Calculated properties

When a neutral N interstitial defect ($\mathrm{N_{i}}$) in Al$_{4}$CuTi (I$\bar{4}$m2) (supercell size: 24 atoms) is calculated with DFT (PBE), the maximum displacement of a host atom from its unrelaxed position is 0.254 Å.
When a neutral Cu interstitial defect ($\mathrm{Cu_{i}}$) in ZnCdO$_{2}$ (Pmn2$_{1}$) (supercell size: 32 atoms) is calculated with DFT (PBEsol), the maximum displacement of a host atom from its unrelaxed position is 0.765 Å.
We ran DFT (PBE) on a neutral native Ni interstitial ($\mathrm{Ni_{i}}$) in dwornikite (H$_{2}$NiSO$_{5}$) (supercell size: 36 atoms) and found that its maximum displacement of a host atom from its unrelaxed position is 0.223 Å.
We ran r2SCAN meta-GGA on a neutral F interstitial defect ($\mathrm{F_{i}}$) in Al$_{3}$GaCdZnO$_{8}$ (R3m) (supercell size: 28 atoms) and found that its maximum displacement of a host atom from its unrelaxed position is 1.070 Å.
When a neutral native C interstitial ($\mathrm{C_{i}}$) in GeSi$_{4}$C$_{5}$ (I$\bar{4}$m2) (supercell size: 50 atoms) is calculated with DFT (PBE), the maximum displacement of a host atom from its unrelaxed position is 0.653 Å.
We ran rev-vdW-DF2 on a neutral native S interstitial ($\mathrm{S_{i}}$) in W$_{4}$SSe$_{7}$ (P3m1) (supercell size: 36 atoms) and found that its maximum displacement of a host atom from its unrelaxed position is 1.499 Å.
When a neutral Cu interstitial defect ($\mathrm{Cu_{i}}$) in InN (F$\bar{4}$3m) (supercell size: 32 atoms) is calculated with DFT (PBEsol), the maximum displacement of a host atom from its unrelaxed position is 0.119 Å.
When a neutral B interstitial defect ($\mathrm{B_{i}}$) in Pt$_{5}$La (P6/mmm) (supercell size: 36 atoms) is calculated with r2SCAN meta-GGA, the maximum displacement of a host atom from its unrelaxed position is 0.872 Å.
We ran DFT (PBEsol) on a neutral native Si interstitial ($\mathrm{Si_{i}}$) in α-Si$_{3}$N$_{4}$ (supercell size: 28 atoms) and found that its maximum displacement of a host atom from its unrelaxed position is 0.294 Å.
We ran DFT (PBE) on a neutral native Si interstitial ($\mathrm{Si_{i}}$) in SnSi$_{3}$Ge$_{4}$ (P$\bar{4}$m2) (supercell size: 32 atoms) and found that its maximum displacement of a host atom from its unrelaxed position is 0.167 Å.
When a neutral Al interstitial in BaFeNiAl9 (P-6m2) (24-atom cell) is calculated with DFT (PBEsol), the maximum displacement of a host atom from its unrelaxed position is 2.381 Å.
When a neutral native Pd interstitial ($\mathrm{Pd_{i}}$) in NiAs-type PdTe (supercell size: 32 atoms) is calculated with DFT (PBEsol), the maximum displacement of a host atom from its unrelaxed position is 0.191 Å.
When a neutral native O interstitial ($\mathrm{O_{i}}$) in CsO$_{2}$ (I4/mmm) (-2% biaxial strain in the (001) plane, 24-atom supercell) is calculated with DFT (PBEsol), the maximum displacement of a host atom from its unrelaxed position is 0.537 Å.
When a neutral vacant O site (VO) (next to 1 Ti) in orthorhombic perovskite TiBaO$_{3}$ (-1.6% biaxial strain in the (001) plane, 30-atom supercell) is calculated with DFT (PBEsol), the maximum displacement of a host atom from its unrelaxed position is 0.270 Å.
We ran PBE+D3(BJ) on a neutral Cu interstitial in Sb4SSeTe4 (P1) (30-atom cell) and found that its maximum displacement of a host atom from its unrelaxed position is 0.343 Å.
We ran DFT (PBE) on a neutral F interstitial defect ($\mathrm{F_{i}}$) in SnGe$_{2}$ (P3m1) (supercell size: 24 atoms) and found that its maximum displacement of a host atom from its unrelaxed position is 0.040 Å.
We ran DFT (PBE) on a neutral native Si interstitial ($\mathrm{Si_{i}}$) in PtHfSi (F$\bar{4}$3m) (supercell size: 24 atoms) and found that its maximum displacement of a host atom from its unrelaxed position is 0.292 Å.
When a neutral Li interstitial in LiF (Fm-3m) (54-atom cell) is calculated with DFT (PBE), the maximum displacement of a host atom from its unrelaxed position is 0.405 Å.
When a neutral native Ti interstitial ($\mathrm{Ti_{i}}$) in MoTiS$_{4}$ (P$\bar{6}$m2) (supercell size: 24 atoms) is calculated with PBE+D3(BJ), the maximum displacement of a host atom from its unrelaxed position is 0.143 Å.
We ran DFT (PBEsol) on a neutral native Sn interstitial ($\mathrm{Sn_{i}}$) in stannite-type SnCdCu$_{2}$S$_{4}$ (supercell size: 32 atoms) and found that its maximum displacement of a host atom from its unrelaxed position is 1.907 Å.
When a neutral native C interstitial ($\mathrm{C_{i}}$) in diamond (C) (supercell size: 32 atoms) is calculated with DFT (PBE), the maximum displacement of a host atom from its unrelaxed position is 0.629 Å.
When a neutral native Li interstitial ($\mathrm{Li_{i}}$) in Bi$_{2}$LiKO$_{6}$ (R3) (supercell size: 30 atoms) is calculated with DFT (PBEsol), the maximum displacement of a host atom from its unrelaxed position is 0.307 Å.
When a neutral vacant O site (VO) (next to 1 Hf and 1 Zr) in ZrHf$_{3}$O$_{8}$ (I$\bar{4}$2m) (supercell size: 24 atoms) is calculated with DFT (PBE), the maximum displacement of a host atom from its unrelaxed position is 0.091 Å.
When a neutral Cu interstitial defect ($\mathrm{Cu_{i}}$) in TaScBa$_{2}$O$_{6}$ (P4/mmm) (supercell size: 30 atoms) is calculated with DFT (PBE), the maximum displacement of a host atom from its unrelaxed position is 0.485 Å.